DFT results

Q: What does HSE06 give for the Mn-Zn pair (Mn_Ga–Zn_Ga) in GaN (charge -1, spin 2, about Cs symmetry, nucleus: Ga with 4 N at 1.92 to 1.96 Å, 3.16 Å from the atom with the most spin, mean of 2 alike) (remark: the isotropic part lacks core polarization)?
A: The principal ⁶⁹Ga hyperfine value (smallest in size) is 8.91 MHz, the principal ⁶⁹Ga hyperfine value (middle in size) is 9.77 MHz and the principal ⁶⁹Ga hyperfine value (largest in size) is 11.5 MHz.